crystal & system & theory & remark & result \\
\hline
amorphous In-Ga-Zn-O (In:Ga:Zn = 2:1:1) & O atom (bonded to 3 In at 2.05 to 2.13 Å), sample 6, generated by quenching, no defect introduced & r2SCAN with semicore states & such values missed their lab check; a learned potential made the glass & quadrupole coupling C_Q of ¹⁷O 4.53 MHz \\
gaseous GeF2Br & name: bromodifluorogermyl radical & ωB97M-V without VV10//ωB97X-D3(BJ) & not checked against measurements & mean static electronic polarizability 7.86 Å³ \\
N vacancy near the SiO2/polar-Al0.25Ga0.75N interfaces & 1.3 Å into the Al0.25Ga0.75N from interface 1, the metal face, (0001), of Al0.25Ga0.75N against SiO2, total charge +1, reaction: the N vacancy + H2 → 2 H on its cations & HISS & one path at one site in one model; not checked against measurements & forward barrier 1.23 eV; reverse barrier 1.87 eV; reaction energy (final less initial state) -0.64 eV \\
bare, unpassivated amorphous InGaZnO4 & F atom (bonded to Zn and In of the surface) of reacted HF (split into F (on In and Zn) and H (on O)), θ = 0.86 nm⁻² & r2SCAN+rVV10 & one small patch, and a learned potential made the glass; other products may be lower & bond length F-Zn (to the surface) 2.06 Å; bond length F-In (to the surface) 2.13 Å; height above the adsorbate-free surface's top heavy atom -2.3 Å \\